{"formula": "Ga3PAs2", "sg": "Immm", "xc": "DFT (r2SCAN)", "formation energy [eV per atom]": -0.04}
{"formula": "NiPdSrSi5", "sg": "Imm2", "xc": "PET-OMat-S (machine-learned potential)", "remark": "without LO-TO splitting", "highest-frequency Γ mode without LO–TO splitting [cm^-1]": 473}
{"formula": "CdHg3Pb2Si2P8", "sg": "C2", "xc": "TM", "remark": "doubtful: it includes the strain energy of another functional's geometry", "formation energy [eV per atom]": 0.14}
{"formula": "CuPt-ordered Ga2PAs", "case": "at 0.5 GPa", "xc": "DFT (PBEsol)", "lowest zone-center optical phonon frequency (negative if imaginary) [cm^-1]": 66.75}
{"formula": "AlAuAg2", "sg": "P4/mmm", "xc": "DFT (PBEsol)", "ΘD (elastic) [K]": 222.5}
{"formula": "KHSe", "sg": "P21/m", "case": "on the lattice of RbHSe", "xc": "PBE0", "ΘD (elastic) [K]": 134.4}
{"formula": "Ti2Mo5", "sg": "C2/m", "xc": "hybrid DFT (HSE06)", "calculated band gap [eV]": 0.00}
{"formula": "TaScCa2O6", "sg": "Fm-3m", "case": "on the lattice of Ca2ScBiO6", "xc": "LAK", "calculated band gap [eV]": 3.85}
{"formula": "RbIF", "sg": "I4/mmm", "xc": "TM", "reciprocal of the direction-averaged inverse hole effective mass [m_0]": 1.157}
{"formula": "SnCuHf", "sg": "Pnma", "xc": "MS-B86bl", "remark": "doubtful: it includes the strain energy of another functional's geometry", "formation energy [eV per atom]": -0.34}
{"formula": "Co2RhIr3W4", "sg": "C2", "xc": "DFT (r2SCAN)", "remark": "doubtful", "electronic DOS in a window of about ±0.2 eV centered on the Fermi energy [states/eV per atom]": 0.777}
{"formula": "CaRu2BPb2", "sg": "P4/mmm", "xc": "DFT (PBEsol)", "electronic DOS in a window of about ±0.2 eV centered on the Fermi energy [states/eV per atom]": 0.351, "shear modulus (VRH average) [GPa]": 46.88, "Young's modulus E in the Hill approximation [GPa]": 122.2, "single-crystal elastic constant C11 [GPa]": 253.1, "single-crystal elastic constant C12 [GPa]": 64.25, "single-crystal elastic constant C13 [GPa]": 57.31}